First-principles data

[rev-vdW-DF2] CH3CNHCH3 adsorbed on Ru(10-15): shortest interfacial C–Ru bond, adsorbate C to surface Ru = 2.04 Å, shortest interfacial N–Ru bond, adsorbate N to surface Ru = 2.17 Å, d(C–C) in the adsorbate = 1.50 Å, longest intra-adsorbate C-N bond length = 1.47 Å